Calculated properties

| crystal | symmetry | case | functional | volume per atom [A^3/atom] |
|---|---|---|---|---|
| Hf2TaNbC4 | C2/m | biaxial ε_∥ = -1.5%, (001) plane | GGA-PBE | 11.6 |
| Ge5Si11 | Pm | -2% biaxial strain in the (010) plane | GGA-PBE | 20.7 |